Simulation summary

FeMnS<sub>2</sub>O<sub>8</sub> [C2/m] by PBE+U -> net magnetization 0.8 μ_B/atom
GaAl3PAs3 [Amm2] by DFT-PBE -> highest Gamma-point phonon wavenumber of the calculated cell 390.5 cm^-1
Mo<sub>3</sub>W(110) surface [P4/mmm], 6.7 Å slab by EAM (force field) -> surface formation energy 2.3 J/m^2
SnAg<sub>3</sub>(100) surface [Pmmn], 4.7 Å slab by r2SCAN+D3(BJ) (remark: doubtful: it includes the strain energy of another functional's geometry) -> surface formation energy 0.9 J/m^2
bcc Sb by DFT-r2SCAN -> N(E) within ~0.4 eV of E<sub>F</sub> 0.630 states/eV per atom
PdAl2 [Fm-3m], neutral Al vacancy, 48-atom cell by DFT-r2SCAN -> avg. 1NN radial relaxation around the defect (+ outward, − inward) -0.124 Å, largest displacement of a host atom 0.125 Å
rhombohedral GeTe(11-20) surface, 10.4 Å slab by HSE06@PBE -> electron affinity (EA) 4.0 eV [experiment: GeTe (R3m): electron affinity = 4.2 eV (2e+20 carriers per cm³, from Al-Al2O3-GeTe junction, tunnelling)]
Ti [P6/mmm], (0001) surface, 10.3 Å film by DFT-PBE -> calculated bandgap energy 0.0 eV [experiment: bulk Ti (hexagonal): band gap = 0 eV (a metal, no gap)]
diamond cubic Si(001) surface [Fd-3m], hydrogen-terminated film, 4.1 Å thick by DFT-HSE06 -> calculated minimum direct energy gap 3.417 eV [experiment: bulk Si (diamond structure, Fd-3m): smallest direct gap = 3.35 eV (at Gamma point)]
Ga<sub>3</sub>P<sub>2</sub>Bi [I-4m2] by DFT-PBE -> unit cell dimension a 4.101 Å, cell length c 17.51 Å
NbTaLi<sub>2</sub>O<sub>6</sub> [R3], Pd-for-Li substitution (site 2 of 2), on 1 of 8 sublattice sites by DFT-PBEsol -> unit cell dimension a 5.167 Å, cell length c 13.87 Å, average nearest-neighbor distance at the 6-coordinate dopant site 2.304 Å, relative change in mean atomic volume 1.898 %
Mo<sub>2</sub>WC<sub>3</sub>(010) surface [Cm], 4.3 Å slab by DFT-r2SCAN -> N(E) within ~0.2 eV of E<sub>F</sub> 0.628 states/eV per atom
BiSbSeTe<sub>2</sub> [P2/m] by HSE03 -> calculated bandgap energy 0.3 eV
AlMn<sub>2</sub>Nb [Fm-3m], neutral vacancy on the Nb sublattice, supercell size: 32 atoms by DFT-PBE -> avg. 1NN radial relaxation around the defect (+ outward, − inward) -0.102 Å, largest displacement of a host atom 0.102 Å
Cd<sub>5</sub>S<sub>3</sub>Se<sub>2</sub> [Cm], neutral antisite Cd on the Se sublattice (site 1 of 2), 30-atom supercell, elemental reference states by PBEsol+D3(BJ) (remark: doubtful: it includes the strain energy of another functional's geometry) -> defect formation energy 3.9 eV
WO<sub>2</sub>Br<sub>2</sub> [Pmma], two-dimensional structure, 1 monolayer by DFT (LDA) -> calculated minimum direct energy gap 0.699 eV